Computed values

crystal, case, theory, remark, result
fivefold site on the (100) surface of ScF3, "ligand transfer F* + BBr3 → Br* + BFBr2, which hands Br to a top Sc atom (originally bonded to 5 F), cell area 1.62 nm²", r²SCAN+rVV10, the saddle covers only a later part of the step, zero-point correction to the activation barrier from the adsorbed state 0.00 eV; ZPE correction to the transition-state energy (vs. separated reactants) 0.02 eV
(0001) surface of β-Si3N4 covered with NH2 (6.0 nm⁻²) and NH (6.0 nm⁻²), "reaction N-H* + Mg(EtCp)2 → N-Mg(EtCp)* + EtCpH (first ligand exchange), simulation cell of area 1.50 nm²", r²SCAN+rVV10, -, zero-point energy correction to the activation barrier from the adsorbed state -0.12 eV; ZPE correction to the TS energy (relative to separated reactants) -0.11 eV; ΔZPE (separated reactants → separated products) -0.04 eV
"Si(100)-(2×1), with one Cl on each dimer atom", "etch step (*Si)2(*SiCl)SiCl + Cl(g) → (*Si)2SiCl2 + *SiCl• (Cl• breaking the Si-Si dimer bond; biaxially strained by -2%), 1.14 nm² cell", r²SCAN+rVV10, its electronic state is in doubt; the saddle may be that of another motion, zero-point correction to the activation barrier (from an intermediate) -0.01 eV
GaAs(110) surface without adsorbates, "reaction GeH4(g) → GeH3* + H* (dissociative adsorption; GeH3 goes to the Ga atom and H to the As atom) at two bonded surface atoms (bare Ga and bare As), surface supercell of 1.35 nm²", r²SCAN+rVV10, -, "zero-point energy correction to the activation energy from the adsorbed state -0.08 eV; ZPE correction to the transition state energy, referenced to the separated reactants -0.06 eV; zero-point correction to E_ads before reaction 0.03 eV; ΔZPE of reaction (separated reactants → product) 0.01 eV"